GGA-PBEsol gives MoSi$_2$ in P6$_2$22 (C40 structure, (0001)[$\bar{1}$2$\bar{1}$0] shear, all other stress components relaxed) (remark: treated as a metal, though r2SCAN gives it a small gap) a true shear stress at a shear strain of 19.2% of 24.3 GPa and a true shear stress at a shear strain of 21% of 23.7 GPa.

r²SCAN predicts that Co in Fm$\bar{3}$m (sheared along [$\bar{1}$$\bar{1}$2] on (111), cell otherwise free to relax) has a true shear stress at a shear strain of 1.4% of 1.08 GPa, a true shear stress at a shear strain of 3.5% of 2.93 GPa, a true shear stress at a shear strain of 7% of 6.19 GPa, a true shear stress at a shear strain of 10.5% of 9.54 GPa and a true shear stress at a shear strain of 14% of 12.7 GPa.

r²SCAN predicts that InP in P6$_3$mc (WZ, (0001)[2$\bar{1}$$\bar{1}$0] shear loading, other σ$_{ij}$ = 0) has a true shear stress at a shear strain of 1.4% of 0.39 GPa, a true shear stress at a shear strain of 3.5% of 0.98 GPa, a true shear stress at a shear strain of 7% of 1.93 GPa, a true shear stress at a shear strain of 10.5% of 2.83 GPa, a true shear stress at a shear strain of 14% of 3.64 GPa and a true shear stress at a shear strain of 17.5% of 4.35 GPa.

GGA-PBEsol predicts that ZrN in Fm$\bar{3}$m (sheared along [$\bar{1}$$\bar{1}$2] on (111), cell otherwise free to relax) has a true shear stress at a shear strain of 1.4% of 2.45 GPa, a true shear stress at a shear strain of 3.5% of 6.04 GPa, a true shear stress at a shear strain of 7% of 12.0 GPa, a true shear stress at a shear strain of 10.5% of 17.6 GPa, a true shear stress at a shear strain of 14% of 22.1 GPa and a true shear stress at a shear strain of 17.5% of 25.5 GPa.

RPBE predicts that Os in P6$_3$/mmc (sheared along [2$\bar{1}$$\bar{1}$0] on (0001), cell otherwise free to relax) has a true shear stress at a shear strain of 1.4% of 3.49 GPa, a true shear stress at a shear strain of 3.5% of 8.60 GPa and a true shear stress at a shear strain of 7% of 16.2 GPa.